Formula  Case  Functional  Remark  Result
Cu2O(100) with 5.6 bridging OH per nm² (a model of copper's native oxide), carrying the product of O-H* + Ru(EtCp)(dmpd) → O-Ru(EtCp)* + Hdmpd  reaction Ru(EtCp)* + H2 → RuH* + EtCpH, 1.43 nm² cell, gas at 10 Pa  transition-state theory on optB88-vdW//r2SCAN+rVV10  not checked against measurements; a spin crossing wasn't calculated; the precursor's own reaction is doubtful  Arrhenius activation energy of the reaction from the adsorbed state (250 °C) 1.12 eV; log10 of the rate constant of the reaction from the adsorbed state in s⁻¹ (250 °C) -0.4; log10 of the reverse rate constant in s⁻¹ (250 °C) 4.2; log10 of the forward rate per site in s⁻¹, ignoring the reverse reaction (250 °C) -8.0
(0001) surface of β-Si3N4 bearing 6.0 Si-H bonds and 6.0 NH groups per square nanometer  reaction N-H* + Hf(NMe2)4 → N-Hf(NMe2)3* + HNMe2 (Hf(NMe2)4 = tetrakis(dimethylamido)hafnium), 1.50 nm² slab cell, gas phase at 10 Pa  transition-state theory on rev-vdW-DF2//r2SCAN+rVV10  this method missed its lab check on sticking probabilities  Arrhenius activation energy of the reaction from the adsorbed state (250 °C) 1.07 eV; log10 of the rate constant of the reaction from the adsorbed state in s⁻¹ (250 °C) -0.4; log10 of the reverse rate constant in s⁻¹ (250 °C) 12.5; log10 of the reaction probability per collision (250 °C) -16.0
Ru (0001), bare  reaction Rh(acac)3 → C15H20O6Rh* + H* (by C-H scission; Rh(acac)3 = tris(acetylacetonato)rhodium) at a full inhibitor layer of (dimethylamino)trimethylsilane (bound by SiMe3(NMe2) → SiC5H14N* + ½ H2; 1.9 per nm²), less one molecule per cell,, 1.57 nm² slab cell, gas phase at 10 Pa  transition-state theory on r2SCAN+rVV10  not checked against measurements; a higher saddle may lie on the way; an unconfirmed saddle; with estimated vibrations  Arrhenius activation energy of the reaction from the adsorbed state (250 °C) 0.23 eV; log10 of the prefactor of the reaction from the adsorbed state in s⁻¹ (250 °C) 13.1; log10 of the rate constant of the reaction from the adsorbed state in s⁻¹ (250 °C) 10.9; log10 of the reverse rate constant in s⁻¹ (250 °C) 6.4; log10 of the reaction probability per collision (250 °C) 0.0
clean TiN(100)  reaction Mo(cht)(CO)3 → Mo(cht)(CO)2* + CO* (and then CO leaves to the gas; Mo(cht)(CO)3 = tricarbonyl(cycloheptatriene)molybdenum) at a full inhibitor layer of pyridine (bound by pyridine → C5H4N* + ½ H2; 4.5 per nm²), less one molecule per cell,, 1.78 nm² slab cell, gas phase at 10 Pa  transition-state theory on r2SCAN+rVV10  not checked against measurements; a spectator ligand has slipped on or left its metal; an unconfirmed saddle; its electronic state is in doubt; with estimated vibrations  Arrhenius activation energy of the reaction from the adsorbed state (250 °C) 1.69 eV; log10 of the prefactor of the reaction from the adsorbed state in s⁻¹ (250 °C) 10.8; log10 of the rate constant of the reaction from the adsorbed state in s⁻¹ (250 °C) -5.4
bare C54-TiSi2(001)  reaction C6H6N* + H2 → aniline + H* at a full inhibitor layer of aniline (bound by aniline → C6H6N* + H*; 4.5 per nm²), 1.57 nm² cell, gas at 10 Pa  transition-state theory on optB88-vdW//r2SCAN+rVV10  r2SCAN+rVV10 missed its lab check on layers' densities and losses; the slab has a lower form  Arrhenius activation energy of the reaction from the adsorbed state (250 °C) 1.00 eV; log10 of the rate constant of the reaction from the adsorbed state in s⁻¹ (250 °C) 2.8; log10 of the reaction probability per collision (250 °C) -14.5
amorphous Al2O3 surface with an OH density of 7.2 nm⁻²  reaction C4H7O2* + H2 → nPrCOOH + H* at a full inhibitor layer of butanoic acid (bound by nPrCOOH + OH* → C4H7O2* + H2O; 4.5 per nm²), 1.11 nm² slab cell, gas phase at 10 Pa  transition-state theory on rev-vdW-DF2//r2SCAN+rVV10  r2SCAN+rVV10 missed its lab check on layers' densities and losses; a higher saddle may lie on the way; one patch of a glass that a learned potential made; the reference surface relaxed to a lower form; the slab has a lower form  Arrhenius activation energy of the reaction from the adsorbed state (250 °C) 1.91 eV; log10 of the rate constant of the reaction from the adsorbed state in s⁻¹ (250 °C) -6.9; log10 of the reverse rate constant in s⁻¹ (250 °C) 7.3; log10 of the reaction probability per collision (250 °C) -20.7
OH- and H-passivated Si(100)-(2×1) with one of each on every dimer and the OH groups lined up on a single side of the row  reaction Ru(tmm)(CO)3 → Ru(tmm)(CO)2* + CO (Ru(tmm)(CO)3 = tricarbonyl(trimethylenemethane)ruthenium), 1.18 nm² slab cell, gas phase at 10 Pa  transition-state theory on r2SCAN+rVV10  this method missed its lab check on sticking probabilities  Arrhenius activation energy of the reaction from the adsorbed state (250 °C) 1.70 eV; log10 of the prefactor of the reaction from the adsorbed state in s⁻¹ (250 °C) 13.0; log10 of the rate constant of the reaction from the adsorbed state in s⁻¹ (250 °C) -3.3; log10 of the reverse rate constant in s⁻¹ (250 °C) 8.6; log10 of the reaction probability per collision (250 °C) -16.3
amorphous Si2N2O with 1.7 NH2, 3.4 OH and 3.4 NH per nm²  reaction Ru(dmbd)(CO)3 → Ru(dmbd)(CO)2* + CO (Ru(dmbd)(CO)3 = tricarbonyl(2,3-dimethylbutadiene)ruthenium), 1.18 nm² cell, gas at 10 Pa  transition-state theory on ωB97M-V//r2SCAN+rVV10  r2SCAN+rVV10 missed its lab check on sticking probabilities; its edge-sharing tetrahedra may be unusually reactive; one patch of a glass that a learned potential made; the slab has a lower form  Arrhenius activation energy of the reaction from the adsorbed state (250 °C) 1.74 eV; log10 of the rate constant of the reaction from the adsorbed state in s⁻¹ (250 °C) -3.5; log10 of the reverse rate constant in s⁻¹ (250 °C) 7.8; log10 of the reaction probability per collision (250 °C) -14.7
amorphous HfO2 with 6.7 OH per nm²  reaction Hf(NMe2)4 → HfC8H24N4(H)* (in which the surface's O-H bond parts, with what it took from the surface in brackets; Hf(NMe2)4 = tetrakis(dimethylamido)hafnium) at a full inhibitor layer of pinacolborane (bound by HBpin + H* → BC6H12O2* + H2; 3.3 per nm²), 1.19 nm² cell, gas at 10 Pa  transition-state theory on HSE06-D3(BJ)//r2SCAN+rVV10  not checked against measurements; a higher saddle may lie on the way; one patch of a glass that a learned potential made; with estimated vibrations  Arrhenius activation energy of the reaction from the adsorbed state (250 °C) 3.53 eV; log10 of the rate constant of the reaction from the adsorbed state in s⁻¹ (250 °C) -24.1; log10 of the reverse rate constant in s⁻¹ (250 °C) 5.0; log10 of the forward rate per site in s⁻¹, ignoring the reverse reaction (250 °C) -33.6
amorphous SiO2 surface with an OH density of 4.1 nm⁻²  reaction O-H* + AlHMe2 → O-AlHMe* + CH4 (AlHMe2 = hydridodimethylaluminium), 1.45 nm² slab cell, gas phase at 10 Pa  transition-state theory on HSE06-D3(BJ)//r2SCAN+rVV10  r2SCAN+rVV10 missed its lab check on sticking probabilities; one patch of a glass that a learned potential made; the slab has a lower form  Arrhenius activation energy of the reaction from the adsorbed state (250 °C) 0.30 eV; log10 of the rate constant of the reaction from the adsorbed state in s⁻¹ (250 °C) 9.5; log10 of the reverse rate constant in s⁻¹ (250 °C) 1.4; log10 of the reaction probability per collision (250 °C) 0.0
Cu (111), bare  reaction [C4H9S]* + AlEt3 → Et* + [C4H9S]AlEt2 (AlEt3 = triethylaluminium) at a full inhibitor layer of butanethiol (bound by BuSH → C4H9S* + ½ H2; 6.1 per nm²), 1.48 nm² slab cell, gas phase at 10 Pa  transition-state theory on r2SCAN+rVV10  not checked against measurements; a higher saddle may lie on the way; a surface atom is drawn up, over an unknown barrier; an inhibitor lifts off the surface, over an unknown barrier; an unconfirmed saddle; with estimated vibrations  Arrhenius activation energy of the reaction from the adsorbed state (250 °C) 2.05 eV; log10 of the prefactor of the reaction from the adsorbed state in s⁻¹ (250 °C) 12.5; log10 of the rate constant of the reaction from the adsorbed state in s⁻¹ (250 °C) -7.3; log10 of the reverse rate constant in s⁻¹ (250 °C) 11.2; log10 of the reaction probability per collision (250 °C) -21.3
W (110), bare  reaction [C2H6N]* + WF6 → F* + [C2H6N]WF5 at a full inhibitor layer of bis(dimethylamino)dimethylsilane (bound by SiMe2(NMe2)2 → SiC4H12N* + C2H6N*; 1.3 per nm²), 1.48 nm² slab cell, gas phase at 10 Pa  transition-state theory on rev-vdW-DF2//r2SCAN+rVV10  not checked against measurements; a lower path may exist; an unconfirmed saddle; other bonds change too; with estimated vibrations  Arrhenius activation energy of the reaction from the adsorbed state (400 °C) 0.31 eV; log10 of the rate constant of the reaction from the adsorbed state in s⁻¹ (400 °C) 10.9; log10 of the reverse rate constant in s⁻¹ (400 °C) 10.7; log10 of the reaction probability per collision (400 °C) -3.3
Co (0001), bare  reaction HfCpCl3 → Hf(C5H5)Cl2* + Cl* (HfCpCl3 = trichloro(cyclopentadienyl)hafnium), 0.84 nm² slab cell, gas phase at 10 Pa  transition-state theory on rev-vdW-DF2//r2SCAN+rVV10  this method missed its lab check on sticking probabilities  Arrhenius activation energy of the reaction from the adsorbed state (250 °C) 0.02 eV; log10 of the rate constant of the reaction from the adsorbed state in s⁻¹ (250 °C) 12.2; log10 of the reverse rate constant in s⁻¹ (250 °C) 10.1; log10 of the forward rate per site in s⁻¹, ignoring the reverse reaction (250 °C) 4.1
hydroxylated hexagonal La2O3(0001), with 10.0 OH per nm²  reaction MoCl5 → MoCl4* + Cl*, 1.20 nm² cell, gas at 10 Pa  transition-state theory on r2SCAN+rVV10  this method missed its lab check on sticking probabilities; a higher saddle may lie on the way; a lower path may exist; includes a rearrangement of the surface; other bonds change too; the slab has a lower form; the surface has many forms, and lower ones may exist  Arrhenius activation energy of the reaction from the adsorbed state (250 °C) 0.33 eV; log10 of the rate constant of the reaction from the adsorbed state in s⁻¹ (250 °C) 10.1; log10 of the forward rate per site in s⁻¹, ignoring the reverse reaction (250 °C) 4.1
disordered RuO2 adlayer on Ru(0001) with surface OH coverage of 3.8 per nm² (model of native RuOx on Ru)  reaction O-H* + HfCpCl3 → O-HfCl3* + CpH (HfCpCl3 = trichloro(cyclopentadienyl)hafnium), 1.57 nm² slab cell, gas phase at 10 Pa  transition-state theory on r2SCAN+rVV10  this method missed its lab check on sticking probabilities; a structure isn't fully relaxed; includes a change of the surface's moments; one patch of a glass that a learned potential made  Arrhenius activation energy of the reaction from the adsorbed state (250 °C) 0.98 eV; log10 of the prefactor of the reaction from the adsorbed state in s⁻¹ (250 °C) 13.4; log10 of the rate constant of the reaction from the adsorbed state in s⁻¹ (250 °C) 4.0
Pt (111), bare  reaction C5H7O2* + H2O → Hacac + OH* at a full inhibitor layer of acetylacetone (enol) (bound by Hacac → C5H7O2* + ½ H2; 2.4 per nm²), 1.67 nm² slab cell, gas phase at 10 Pa  transition-state theory on rev-vdW-DF2//r2SCAN+rVV10  r2SCAN+rVV10 missed its lab check on layers' densities and losses; a higher saddle may lie on the way  Arrhenius activation energy of the reaction from the adsorbed state (250 °C) 1.32 eV; log10 of the rate constant of the reaction from the adsorbed state in s⁻¹ (250 °C) -0.5; log10 of the reaction probability per collision (250 °C) -13.7
bare Ge(100), with buckled dimers (p(2×2))  reaction Ge2H6 → GeH3* + GeH3*, 1.28 nm² cell, gas at 10 Pa  transition-state theory on rev-vdW-DF2//r2SCAN+rVV10  this method missed its lab check on sticking probabilities; a lower path may exist; an approximate top, which may be no true saddle  Arrhenius activation energy of the reaction from the adsorbed state (250 °C) 0.57 eV; log10 of the rate constant of the reaction from the adsorbed state in s⁻¹ (250 °C) 6.7; log10 of the reverse rate constant in s⁻¹ (250 °C) -4.8; log10 of the reaction probability per collision (250 °C) -5.3
(2×1)-O/Mo(110) with 1/2 ML of O at 3-fold sites  reaction Ru(tmm)(CO)3 → RuC6H6O2* + CO* (Ru(tmm)(CO)3 = tricarbonyl(trimethylenemethane)ruthenium) at a full inhibitor layer of aniline (bound by aniline → C6H6N* + ½ H2; 3.9 per nm²), 1.82 nm² slab cell, gas phase at 10 Pa  transition-state theory on rev-vdW-DF2//r2SCAN+rVV10  not checked against measurements; a higher saddle may lie on the way; from a constrained structure, not a true saddle; the inhibitors move aside, over an unknown barrier; with estimated vibrations  Arrhenius activation energy of the reaction from the adsorbed state (250 °C) 3.18 eV; log10 of the rate constant of the reaction from the adsorbed state in s⁻¹ (250 °C) -18.1; log10 of the reverse rate constant in s⁻¹ (250 °C) 3.2; log10 of the forward rate per site in s⁻¹, ignoring the reverse reaction (250 °C) -29.0
amorphous WO3 with 4.1 OH per nm² (a model of tungsten's native oxide), carrying the product of O-H* + Ru(dmbd)(CO)3 → O-Ru(CO)3(dmbd·H)*  reaction Ru(CO)3(dmbd·H)* + H2 → RuH(CO)3* + dmbd·H2, 1.46 nm² cell, gas at 10 Pa  transition-state theory on optB88-vdW//r2SCAN+rVV10  not checked against measurements; a higher saddle may lie on the way; one patch of a glass that a learned potential made  Arrhenius activation energy of the reaction from the adsorbed state (250 °C) 1.19 eV; log10 of the rate constant of the reaction from the adsorbed state in s⁻¹ (250 °C) 0.7; log10 of the reverse rate constant in s⁻¹ (250 °C) 6.6; log10 of the reaction probability per collision (250 °C) -11.8
w-CoO(0001) with a bridging OH density of 5.7 × 10¹⁴ cm⁻² (Co native oxide model)  reaction O-H* + HfCl4 → O-HfCl3* + HCl at a full inhibitor layer of butylphosphonic acid (bound by BuPO3H2 → PC4H10O3* + H*; 2.8 per nm²), less one molecule per cell,, 1.40 nm² slab cell, gas phase at 10 Pa  transition-state theory on r2SCAN+rVV10  not checked against measurements; from a constrained structure, not a true saddle; with estimated vibrations  Arrhenius activation energy of the reaction from the adsorbed state (250 °C) 1.79 eV; log10 of the prefactor of the reaction from the adsorbed state in s⁻¹ (250 °C) 13.1; log10 of the rate constant of the reaction from the adsorbed state in s⁻¹ (250 °C) -4.1; log10 of the reaction probability per collision (250 °C) 0.0
bare cubic TaN(100), distorted  reaction [C2H5O]* + Hf(NMe2)4 → NMe2* + [C2H5O]Hf(NMe2)3 (Hf(NMe2)4 = tetrakis(dimethylamido)hafnium) at a full inhibitor layer of ethanol (bound by EtOH → C2H5O* + ½ H2; 7.8 per nm²), 1.54 nm² slab cell, gas phase at 10 Pa  transition-state theory on rev-vdW-DF2//r2SCAN+rVV10  not checked against measurements; a structure isn't fully relaxed; a surface atom is drawn up, over an unknown barrier; from a constrained structure, not a true saddle; its electronic state is in doubt; the ideal slab's distortion is peculiar to this cell; with estimated vibrations  Arrhenius activation energy of the reaction from the adsorbed state (250 °C) 4.41 eV; log10 of the rate constant of the reaction from the adsorbed state in s⁻¹ (250 °C) -36.0; log10 of the reaction probability per collision (250 °C) -51.3
GaN(0001) surface terminated by OH on three quarters of the top Ga and by H2O on the remaining quarter  reaction O-H* + RuO4 → O-RuO3(OH)*, 1.05 nm² slab cell, gas phase at 10 Pa  transition-state theory on optB88-vdW//r2SCAN+rVV10  r2SCAN+rVV10 missed its lab check on sticking probabilities; a higher saddle may lie on the way; a lower path may exist; other bonds change too; the polar slab has an unscreened field; the slab has a lower form  Arrhenius activation energy of the reaction from the adsorbed state (250 °C) 0.88 eV; log10 of the rate constant of the reaction from the adsorbed state in s⁻¹ (250 °C) 2.3; log10 of the reverse rate constant in s⁻¹ (250 °C) 10.9; log10 of the forward rate per site in s⁻¹, ignoring the reverse reaction (250 °C) -5.7
amorphous TiO2 with 4.1 OH per nm², carrying the product of O-H* + MoCp2H2 → O-MoH(C5H5)2* + H2  reaction MoH(C5H5)2* + H2 → MoH2(C5H5)2* + H* (with that H on an atom that held the fragment, and then MoC10H12 leaves to the gas), 1.46 nm² cell, gas at 10 Pa  transition-state theory on rev-vdW-DF2//r2SCAN+rVV10  not checked against measurements; an approximate top, which may be no true saddle; one patch of a glass that a learned potential made; with estimated vibrations  Arrhenius activation energy of the reaction from the adsorbed state (250 °C) 0.75 eV; log10 of the rate constant of the reaction from the adsorbed state in s⁻¹ (250 °C) 4.1; log10 of the reverse rate constant in s⁻¹ (250 °C) 1.9; log10 of the reaction probability per collision (250 °C) -8.2
bare CoSi2(111) with the surface stacking sequence Si/Co/Si  reaction Ru(tmm)(CO)3 → Ru(tmm)(CO)2* + CO* (Ru(tmm)(CO)3 = tricarbonyl(trimethylenemethane)ruthenium) at a full inhibitor layer of aniline (bound by aniline → C6H6N* + H*; 3.6 per nm²), 1.10 nm² slab cell, gas phase at 10 Pa  transition-state theory on optB88-vdW//r2SCAN+rVV10  not checked against measurements; a structure isn't fully relaxed; an upper limit; from a constrained structure, not a true saddle; the true top may be higher; with estimated vibrations  Arrhenius activation energy of the reaction from the adsorbed state (250 °C) 2.32 eV; log10 of the rate constant of the reaction from the adsorbed state in s⁻¹ (250 °C) -11.7; log10 of the reaction probability per collision (250 °C) -22.9
clean TiC(100)  reaction [C4H9S]* + Ru(EtCp)2 → EtCp* + [C4H9S]Ru(EtCp) (Ru(EtCp)2 = bis(ethylcyclopentadienyl)ruthenium) at a full inhibitor layer of butanethiol (bound by BuSH → C4H9S* + H*; 2.5 per nm²), 1.21 nm² slab cell, gas phase at 10 Pa  transition-state theory on rev-vdW-DF2//r2SCAN+rVV10  not checked against measurements; from a constrained structure, not a true saddle; with estimated vibrations  Arrhenius activation energy of the reaction from the adsorbed state (250 °C) 3.31 eV; log10 of the rate constant of the reaction from the adsorbed state in s⁻¹ (250 °C) -18.8; log10 of the reaction probability per collision (250 °C) -29.2
amorphous Ta2O5 with 4.7 OH per nm², carrying the product of O-H* + MoCp2H2 → O-MoH(C5H5)2* + H2  reaction MoH(C5H5)2* + H2 → MoH2(C5H5)2* + H* (with that H on an atom that held the fragment, and then MoC10H12 leaves to the gas), 1.27 nm² cell, gas at 10 Pa  transition-state theory on ωB97M-V//r2SCAN+rVV10  not checked against measurements; a lower path may exist; one patch of a glass that a learned potential made; the precursor's own reaction is doubtful; the slab has a lower form  Arrhenius activation energy of the reaction from the adsorbed state (250 °C) 1.11 eV; log10 of the rate constant of the reaction from the adsorbed state in s⁻¹ (250 °C) 0.9; log10 of the reverse rate constant in s⁻¹ (250 °C) 1.5; log10 of the reaction probability per collision (250 °C) -11.9
hydroxylated rutile SnO2(110) surface, terminal OH density 4.7 nm⁻² and bridging OH density 4.7 nm⁻²  reaction O-H* + MoCl5 → O-MoCl4* + HCl at a full inhibitor layer of (dimethylamino)trimethylsilane (bound by SiMe3(NMe2) + H* → SiC3H9* + C2H7N; 2.3 per nm²), 1.29 nm² slab cell, gas phase at 10 Pa  transition-state theory on optB88-vdW//r2SCAN+rVV10  not checked against measurements; a higher saddle may lie on the way; from a constrained structure, not a true saddle; sensitive to the slab's thickness; with estimated vibrations  Arrhenius activation energy of the reaction from the adsorbed state (400 °C) 2.02 eV; log10 of the rate constant of the reaction from the adsorbed state in s⁻¹ (400 °C) -3.0; log10 of the reaction probability per collision (400 °C) -16.9
Si0.5Ge0.5(100):OH,H with OH on Si and H on Ge in each dimer, alternating sides along the row  reaction O-H* + MoCl5 → O-MoCl4* + HCl, 1.22 nm² slab cell, gas phase at 10 Pa  transition-state theory on HSE06-D3(BJ)//r2SCAN+rVV10  r2SCAN+rVV10 missed its lab check on sticking probabilities; its electronic state is in doubt; one random arrangement of the alloy  Arrhenius activation energy of the reaction from the adsorbed state (250 °C) 0.53 eV; log10 of the rate constant of the reaction from the adsorbed state in s⁻¹ (250 °C) 7.2